Computed values

Q: What does r²SCAN give for a neutral Sc-on-Sn antisite in Sc3SnCN [P-3m1] (36-atom cell)?
A: The mean outward shift of the defect site's first shell of neighbours is 0.017 Å and the largest shift of a host atom is 0.085 Å.

Q: What does GGA-PBEsol give for neutral Gd on the Cu site in orthorhombic gadolinium copper oxide (Gd2CuO4) [Cmce] (calculated in a cell of 28 atoms)?
A: The mean outward shift of the defect site's first shell of neighbours is 0.046 Å and the largest shift of a host atom is 0.253 Å.